DFT-r2SCAN gives the (110) facet of Ag1 O48 Ta16 Zn7 (C2/m, #12) a surface energy γ of 1.05 J/m^2.
DFT-r2SCAN gives the (30-31) surface of Sr2Th3Si3C (P63/mcm) a surface energy γ of 1.03 J/m^2.